Computed values

Hf3InB [Pm-3m] by DFT (PBEsol) -> enthalpy of formation -0.4 eV/atom
CeNiBe [P-62m] by DFT (PBE) -> enthalpy of formation -0.2 eV/atom